Computed values

With LDA, we obtain for a two-dimensional crystal of CdTeMoO6 [No. 113] (number of layers: 2) an electron affinity of 5.26 eV.